Crystal  Theory  Electron barrier from the first layer into the second layer [eV]  Hole barrier from the first layer into the second layer [eV]  Calculated Eg(first layer) [eV]  Calculated Eg(second layer) [eV]
Hg0.25Zn0.75Se0.75Te0.25/Hg0.5Zn0.375Mg0.125S0.6875Te0.3125 on InP(001)  HSE06+SOC  -0.330  0.049  1.199  0.918